Calculated properties

Compound & Symmetry & Case & Method & Remark & Result & expt. \\
\hline
Sr3La & Pm-3m, cubic & - & DFT (PBEsol) & - & D(E) averaged from about 0.4 eV below to about 0.4 eV above E_F 1.908 states/eV per atom; largest normal-mode wavenumber at the simulation cell's Brillouin-zone center 117.3 cm-1 & - \\
AlB2-type TiB2 & P6/mmm, hexagonal & - & DFT-LDA & - & D(E) averaged from about 0.4 eV below to about 0.4 eV above E_F 0.128 states/eV per atom & - \\
W & Im-3m & - & PW91 & - & D(E) averaged from about 0.4 eV below to about 0.4 eV above E_F 0.478 states/eV per atom & - \\
Ta2AlB6 & R-3m & - & DFT (PBEsol) & - & D(E) averaged from about 0.4 eV below to about 0.4 eV above E_F 0.266 states/eV per atom; isotropic shear modulus μ (Hill approximation) 174.1 GPa; E_Hill 429.9 GPa; largest normal-mode wavenumber at the simulation cell's Brillouin-zone center 939.9 cm-1; Poisson's ratio (Voigt–Reuss–Hill average) 0.235; longitudinal sound speed in the polycrystalline material 7.287 km/s & - \\
Mg3PbS4 & Pm-3m, cubic & - & LAK & - & D(E) averaged from about 0.4 eV below to about 0.4 eV above E_F 0.014 states/eV per atom; alloy formation enthalpy from the Fm-3m parent compounds PbS and MgS 218.8 meV atom⁻¹ & - \\
Sc2SeN & P4/mmm, tetragonal & - & DFT (PBE) & doubtful & D(E) averaged from about 0.4 eV below to about 0.4 eV above E_F 0.317 states/eV per atom & - \\
ThCr2Si2-type ScCo2Si2 & - & - & vdW-DF & - & D(E) averaged from about 0.4 eV below to about 0.4 eV above E_F 0.635 states/eV per atom & - \\
alpha-Ca & - & - & DFT (PBE) & doubtful: the average over energy may be far from the value at the Fermi level itself, and can even change the other way & D(E) averaged from about 0.4 eV below to about 0.4 eV above E_F 1.174 states/eV per atom & - \\
Rh & Fm-3m & - & DFT (PBEsol) & - & D(E) averaged from about 0.4 eV below to about 0.4 eV above E_F 1.349 states/eV per atom; isotropic shear modulus μ (Hill approximation) 180.1 GPa; E_Hill 449.5 GPa; c11 477.8 GPa; c12 206.9 GPa; c44 217.9 GPa & shear modulus 153 GPa, Young's modulus 386 GPa (293 K, 99% purity), C11 413 GPa (fcc, 300 K), C12 194 GPa (single crystal), C44 184 GPa (fcc, 300 K) \\
Al & Fm-3m & - & DFT (PBE) & - & D(E) averaged from about 0.4 eV below to about 0.4 eV above E_F 0.404 states/eV per atom & - \\
CrMo3 & Fm-3m, cubic & - & DFT (PBE) & - & D(E) averaged from about 0.4 eV below to about 0.4 eV above E_F 0.683 states/eV per atom & - \\
ordered Zn0.25Cd0.75O & Pm-3m, cubic & - & rSCAN & doubtful & D(E) averaged from about 0.4 eV below to about 0.4 eV above E_F 0.022 states/eV per atom & - \\
rock-salt ZrC & - & - & r²SCAN+rVV10 & - & D(E) averaged from about 0.4 eV below to about 0.4 eV above E_F 0.134 states/eV per atom & - \\
LuHf2B6 & R-3m, rhombohedral & - & DFT (PBEsol) & - & D(E) averaged from about 0.4 eV below to about 0.4 eV above E_F 0.160 states/eV per atom; isotropic shear modulus μ (Hill approximation) 239.1 GPa; E_Hill 538.2 GPa; largest normal-mode wavenumber at the simulation cell's Brillouin-zone center 815.0 cm-1; alloy formation enthalpy from the P6/mmm parent compounds LuB2 and HfB2 -10.58 meV atom⁻¹; Poisson's ratio (Voigt–Reuss–Hill average) 0.126 & - \\
rock-salt InN & Fm-3m, cubic & - & WC & doubtful & D(E) averaged from about 0.4 eV below to about 0.4 eV above E_F 0.029 states/eV per atom & - \\
ordered Zr0.25Ti0.75C & Pm-3m, cubic & - & DFT (PBEsol) & - & D(E) averaged from about 0.4 eV below to about 0.4 eV above E_F 0.166 states/eV per atom; isotropic shear modulus μ (Hill approximation) 179.8 GPa; E_Hill 435.7 GPa; largest normal-mode wavenumber at the simulation cell's Brillouin-zone center 675.7 cm-1; alloy formation enthalpy from the Fm-3m parent compounds ZrC and TiC 80.86 meV atom⁻¹; Poisson's ratio (Voigt–Reuss–Hill average) 0.212 & - \\
In4P3N & P-43m, cubic & - & DFT (PBE) & doubtful & D(E) averaged from about 0.4 eV below to about 0.4 eV above E_F 0.061 states/eV per atom & - \\
AlPb3 & Pm-3m & - & DFT (PBEsol) & doubtful & D(E) averaged from about 0.4 eV below to about 0.4 eV above E_F 0.569 states/eV per atom; isotropic shear modulus μ (Hill approximation) 9.05 GPa; E_Hill 25.53 GPa; Poisson's ratio (Voigt–Reuss–Hill average) 0.411; longitudinal sound speed in the polycrystalline material 2.474 km/s; S-wave velocity of the polycrystalline material 0.963 km/s & - \\
CoRuAl2 & P4/mmm & 1 + 1 superlattice & r2SCAN meta-GGA & - & D(E) averaged from about 0.4 eV below to about 0.4 eV above E_F 0.489 states/eV per atom; isotropic shear modulus μ (Hill approximation) 126.5 GPa; E_Hill 314.8 GPa; polarization-averaged intraband plasma energy 5.452 eV; ħω_p,ab 5.655 eV; intraband plasma frequency ω_p (E ∥ c) 5.023 eV & - \\
LaPdPb2 & P4/mmm, tetragonal & - & DFT-LDA & - & D(E) averaged from about 0.4 eV below to about 0.4 eV above E_F 0.605 states/eV per atom; isotropic shear modulus μ (Hill approximation) 27.74 GPa; E_Hill 74.59 GPa; largest normal-mode wavenumber at the simulation cell's Brillouin-zone center 153.7 cm-1; Poisson's ratio (Voigt–Reuss–Hill average) 0.345; longitudinal sound speed in the polycrystalline material 3.225 km/s & - \\
B2 CoAl & - & - & rSCAN & - & D(E) averaged from about 0.4 eV below to about 0.4 eV above E_F 0.454 states/eV per atom & - \\
AlB2-type LuB2 & P6/mmm & - & DFT (PBEsol) & - & D(E) averaged from about 0.4 eV below to about 0.4 eV above E_F 0.274 states/eV per atom; isotropic shear modulus μ (Hill approximation) 183.7 GPa; E_Hill 415.7 GPa; c11 448.3 GPa; c12 49.98 GPa; c13 84.30 GPa & - \\
TiRu & R-3m, rhombohedral & - & TPSS & - & D(E) averaged from about 0.4 eV below to about 0.4 eV above E_F 0.286 states/eV per atom & - \\
Ta & Im-3m & - & DFT (PBE) & - & D(E) averaged from about 0.4 eV below to about 0.4 eV above E_F 1.305 states/eV per atom; isotropic shear modulus μ (Hill approximation) 64.68 GPa; E_Hill 174.9 GPa; c11 267.4 GPa; c12 161.6 GPa; c44 74.00 GPa & shear modulus 69 GPa (0 K), Young's modulus 185 GPa (bcc, 293 K), C11 261 GPa (cubic, single crystal, 298 K, adiabatic), C12 161 GPa (bcc), C44 81.8 GPa (single crystal, 298 K) \\
ordered Zr0.5Ti0.5N & P4/nmm, tetragonal & superlattice, 2/2 stacking & DFT (PBE) & - & D(E) averaged from about 0.4 eV below to about 0.4 eV above E_F 0.400 states/eV per atom & - \\
SrPb & P4/mmm, tetragonal & - & RPBE & - & D(E) averaged from about 0.4 eV below to about 0.4 eV above E_F 0.456 states/eV per atom & - \\
Nb6SnSb & Pm-3 & - & DFT (PBE) & doubtful & D(E) averaged from about 0.4 eV below to about 0.4 eV above E_F 0.840 states/eV per atom & - \\
TaTiC2 & P4/mmm & 1 + 1 superlattice & r2SCAN meta-GGA & - & D(E) averaged from about 0.4 eV below to about 0.4 eV above E_F 0.278 states/eV per atom; polarization-averaged intraband plasma energy 6.430 eV; ħω_p,ab 6.423 eV; intraband plasma frequency ω_p (E ∥ c) 6.443 eV; orientationally averaged ρλ figure of merit 9.401 10⁻¹⁶ Ω m²; (ρλ)_ab 9.471 10⁻¹⁶ Ω m² & - \\
Ag & Fm-3m & - & PW91 & - & D(E) averaged from about 0.4 eV below to about 0.4 eV above E_F 0.300 states/eV per atom & - \\
collapsed tetragonal CaFe2As2 & - & - & revTPSS & - & D(E) averaged from about 0.4 eV below to about 0.4 eV above E_F 0.626 states/eV per atom & - \\
YCu & Pm-3m & - & r2SCAN meta-GGA & - & D(E) averaged from about 0.4 eV below to about 0.4 eV above E_F 0.598 states/eV per atom & - \\
Na & P63/mmc, hexagonal & - & WC & - & D(E) averaged from about 0.4 eV below to about 0.4 eV above E_F 0.460 states/eV per atom & - \\